| crystal | case | functional | shortest H-Cu bond length between adsorbate and surface [Å] |
|---|---|---|---|
| SiH(NMe2)3 adsorbed on bare Cu(111) | coverage 1.14 per nm², intact | rev-vdW-DF2 | 1.75 |